DFT results

LAK + Landauer transport predicts that Zn guest atoms at the symmetric (11-23)[1-100] tilt boundary of hcp Ru (solute in place of Ru, solute density per area 3.63 nm⁻²) (remark: the same calculation in r2SCAN missed its lab check on pure metals' clean boundaries; may not be converged) has a RA_doped − RA_clean of 0.021 fΩ m², an area-specific resistance of 0.678 fΩ m², a mean reflection coefficient for electrons of 54.2 % and a conductance per area from the Landauer formula of 0.7999 ×10¹⁵ S/m².
r²SCAN + Landauer transport gives the manganese-containing Σ = 7 (321)[-111] symmetrical tilt boundary in face-centred cubic Rh (solute in place of Rh, solute density per area 1.23 nm⁻²) (remark: this method missed its lab check on pure metals' clean boundaries; what a magnetic solute adds depends strongly on the functional; may not be converged) a RA_doped − RA_clean of 0.038 fΩ m², an area-specific resistance of 0.541 fΩ m², a mean reflection coefficient for electrons of 55.6 % and a conductance per area from the Landauer formula of 1.027 ×10¹⁵ S/m².